First-principles data

Au2 Ca1 Ga4 Y1 (011) surface (Amm2, #38), a half layer of Ca termination above Y
functional: r2SCAN meta-GGA
work function: 2.76 eV

Ca1 Cu4 In1 (110) surface (F$\bar{4}$3m, #216), 2 Cu termination above CaCu$_2$In
functional: r2SCAN meta-GGA
work function: 4.21 eV

Nb2 Ru1 (10$\bar{1}$0) surface (P$\bar{3}$m1, #164), NbRu termination above 2 Nb
functional: r2SCAN meta-GGA
work function: 3.88 eV

Au1 Gd1 Sn1 (10$\bar{1}$2) surface (P6$_3$mc, #186), Au termination above Sn
functional: r2SCAN meta-GGA
work function: 3.75 eV

Ba5Al5Si (P-6m2), (10-11) surface, ending in Ba (out of BaAl) over half a plane of Ba and Al3Si
functional: r2SCAN meta-GGA
work function: 2.05 eV

PdSb2 (Pa-3), (100) surface, ending in Sb over Pd
functional: r2SCAN meta-GGA
work function: 4.57 eV

La6SiP4 (Cmcm), (100) surface, ending in La6SiP4 over La6SiP4
functional: r²SCAN+rVV10
work function: 3.01 eV

Al1 Hf4 Si4 (010) surface (C2/m, #12), Al1 Hf4 Si4 termination above Al1 Hf4 Si4
functional: r2SCAN meta-GGA
work function: 4.33 eV

Au1 Ba1 (100) surface (Pnma, #62), Au termination above Ba
functional: r2SCAN meta-GGA
work function: 3.02 eV

Al2 Fe1 Mn1 (101) surface (I4/mmm, #139), Mn termination above Al
functional: r2SCAN meta-GGA
work function: 3.54 eV

distrontium rhodate (103) surface (I4/mmm, #139), a half layer of O termination above Sr
functional: r2SCAN meta-GGA
work function: 5.19 eV

Mg5 Pd6 Zr1 (001) surface (Immm, #71), Mg$_2$Pd$_2$ termination above MgZrPd$_2$
functional: r2SCAN meta-GGA
work function: 4.06 eV

Ge2 Sb1 Te4 (001) surface (C2/m, #12), Te termination above Sb
functional: r²SCAN+rVV10
work function: 5.06 eV

NiAs-type AlAs (P63/mmc), (0001) surface, ending in half a plane of As over Al
functional: r2SCAN meta-GGA
work function: 5.47 eV

LaTi2Al20 (Fd-3m), (111) surface, ending in La over 3 Al
functional: r2SCAN meta-GGA
work function: 3.66 eV

β-W-type Nb$_3$In (100) surface, a half layer of Nb termination above Nb$_2$In
functional: r2SCAN meta-GGA
work function: 3.92 eV

Ca1 Ir2 Si1 Zn1 (001) surface (P4/nmm, #129), Ir termination above Ca
functional: r2SCAN meta-GGA
work function: 3.94 eV

Fe7Co (Im-3m), (110) surface, ending in Fe3Co over 4 Fe
functional: r2SCAN meta-GGA
work function: 4.92 eV

Ir2 Y3 (101) surface (I4/mcm, #140), Ir termination above YIr
functional: r2SCAN meta-GGA
work function: 3.28 eV

Hf1 N1 Ti2 (110) surface (Cmmm, #65), a half layer of Hf termination above Ti
functional: r2SCAN meta-GGA
work function: 3.79 eV

FeB-type lanthanum monosilicide (100) surface, La termination above Si
functional: r2SCAN meta-GGA
work function: 2.42 eV

CaCu5-type YFe$_5$ (0001) surface, YFe$_2$ termination above 3 Fe
functional: r2SCAN meta-GGA
work function: 3.79 eV

Ag1 La1 Mg1 (11$\bar{2}$1) surface (P$\bar{6}$2m, #189), a half layer of Ag termination above a half layer of Mg and 2 Ag
functional: r2SCAN meta-GGA
work function: 3.34 eV

3C-BaOsO$_3$ (100) surface, BaO termination above OsO$_2$
functional: r2SCAN meta-GGA
work function: 1.11 eV